Formula & Symmetry & Case & Method & Remark & Result \\
\hline
pseudocubic Si$_3$P$_4$ & P$\bar{4}$3m, No. 215 & mobile holes (h⁺) & r²SCAN + SOC & The undoped crystal's own electrons and holes change the coefficient by 10 μV/K or more up to 10¹⁸ per cm³ at 600 K and up to 10¹⁹ at 900 K, and the second set's often at heavier doping and lower temperature too. Those values hang on the gap, and on giving electrons and holes the same relaxation time. r2SCAN usually makes a gap too narrow. HSE06 gives these bands a gap of 1.02 eV & maximum PF/τ at room temperature 47 ×10¹⁰ W/(m K² s); maximum PF/τ at 600 K 120 ×10¹⁰ W/(m K² s); maximum PF/τ at 900 K 190 ×10¹⁰ W/(m K² s) \\
yttrium aluminium monoclinic (Y$_4$Al$_2$O$_9$) & - & negative charge carriers (e⁻) & HSE06 + SOC & - & maximum PF/τ at room temperature 2.8 ×10¹⁰ W/(m K² s); maximum PF/τ at 600 K 7.7 ×10¹⁰ W/(m K² s); maximum PF/τ at 900 K 13 ×10¹⁰ W/(m K² s) \\
orthorhombic calcium diazide & Fddd, No. 70 & negative charge carriers (e⁻) & r²SCAN + SOC & - & maximum PF/τ at room temperature 6.0 ×10¹⁰ W/(m K² s); maximum PF/τ at 600 K 16 ×10¹⁰ W/(m K² s); maximum PF/τ at 900 K 26 ×10¹⁰ W/(m K² s) \\
Ru2TiGe & Fm-3m & holes & r²SCAN + SOC & The undoped crystal's own electrons and holes change the coefficient by 10 μV/K or more up to 10¹⁹ per cm³ at 300 K, up to 10¹⁹ at 600 K and up to 10²⁰ at 900 K, and the second set's often at heavier doping and lower temperature too. Those values hang on the gap, and on giving electrons and holes the same relaxation time. HSE06 gives these bands a gap of 0.69 eV & maximum power factor divided by relaxation time at 900 K with a Seebeck coefficient magnitude of at least 100 μV/K 24 ×10¹⁰ W/(m K² s) \\
monoclinic Ba$_5$Cd$_2$Sb$_4$O$_2$ & C2/m, No. 12 & mobile holes (h⁺) & HSE06 + SOC & - & maximum PF/τ at room temperature 5.3 ×10¹⁰ W/(m K² s); maximum PF/τ at 600 K 11 ×10¹⁰ W/(m K² s); maximum PF/τ at 900 K 17 ×10¹⁰ W/(m K² s) \\
defect chalcopyrite zinc aluminum selenide & - & mobile holes (h⁺) & r²SCAN + SOC & - & maximum power factor divided by relaxation time at room temperature with a Seebeck coefficient magnitude of at least 100 μV/K 18 ×10¹⁰ W/(m K² s) \\
InCu$_{4}$Dy & F$\bar{4}$3m, #216 & electron carriers & DFT-HSE06 & - & maximum PF/τ at room temperature 2.5 ×10¹⁰ W/(m K² s); maximum PF/τ at 600 K 12 ×10¹⁰ W/(m K² s); maximum PF/τ at 900 K 32 ×10¹⁰ W/(m K² s) \\
orthorhombic Ba$_4$MgSi$_2$N$_6$ & Fddd, No. 70 & mobile holes (h⁺) & HSE06 + SOC & - & maximum PF/τ at room temperature 22 ×10¹⁰ W/(m K² s); maximum PF/τ at 600 K 34 ×10¹⁰ W/(m K² s); maximum PF/τ at 900 K 36 ×10¹⁰ W/(m K² s) \\
SrSe2 & I4/mcm & holes & r²SCAN + SOC & The undoped crystal's own electrons and holes change the coefficient by 10 μV/K or more up to 10¹⁸ per cm³ at 900 K, and the second set's often at heavier doping and lower temperature too. Those values hang on the gap, and on giving electrons and holes the same relaxation time. r2SCAN usually makes a gap too narrow. HSE06 gives these bands a gap of 1.47 eV & maximum PF/τ at room temperature 4.2 ×10¹⁰ W/(m K² s); maximum PF/τ at 600 K 12 ×10¹⁰ W/(m K² s); maximum PF/τ at 900 K 24 ×10¹⁰ W/(m K² s) \\
monoclinic magnesium chromate(VI) & C2/m, No. 12 & negative charge carriers (e⁻) & r²SCAN + SOC & The electrons are so heavy that they may hop rather than move in bands, which the calculation assumes & maximum PF/τ at room temperature 9.1 ×10¹⁰ W/(m K² s); maximum PF/τ at 600 K 9.7 ×10¹⁰ W/(m K² s); maximum PF/τ at 900 K 9.5 ×10¹⁰ W/(m K² s) \\
monoclinic niobium(IV) oxide & P2/c, No. 13 & mobile holes (h⁺) & r²SCAN + SOC & The undoped crystal's own electrons and holes change the coefficient by 10 μV/K or more up to 10²¹ per cm³ at 300 K, up to 10²¹ at 600 K and up to 10²¹ at 900 K, and the second set's often at heavier doping and lower temperature too. Those values, of which some even have their sign reversed, hang on the overlap, and on giving electrons and holes the same relaxation time. r2SCAN can close a real gap & maximum PF/τ at room temperature 1.2 ×10¹⁰ W/(m K² s); maximum PF/τ at 600 K 1.4 ×10¹⁰ W/(m K² s); maximum PF/τ at 900 K 0.58 ×10¹⁰ W/(m K² s) \\
cubic Y$_3$Cu$_3$Sb$_4$ & I$\bar{4}$3d, No. 220 & negative charge carriers (e⁻) & HSE06 + SOC & - & maximum power factor divided by relaxation time at 600 K with a Seebeck coefficient magnitude of at least 100 μV/K 10 ×10¹⁰ W/(m K² s); maximum power factor divided by relaxation time at 900 K with a Seebeck coefficient magnitude of at least 100 μV/K 18 ×10¹⁰ W/(m K² s) \\